Task: estimate the r2SCAN+rVV10 result for CuTi₄Se₈ (space group No. 216).
Answer: formation energy per atom -1.20 eV atom⁻¹

Q: What does r2SCAN+U+rVV10 give for MgMo₂O₄ (space group No. 227)?
A: The formation energy per atom is -2.26 eV atom⁻¹.

Task: estimate the r2SCAN+rVV10 result for ZnInSbSe (space group R3m).
Answer: formation energy per atom -0.38 eV atom⁻¹

Task: estimate the r2SCAN result for Pd4Au3Al (space group I4/mmm).
Answer: formation energy per atom -0.37 eV atom⁻¹